Simulation summary

CdCu$_{2}$GeSeS$_{3}$ (P1) by HLE16 -> electron effective mass 0.26 m_e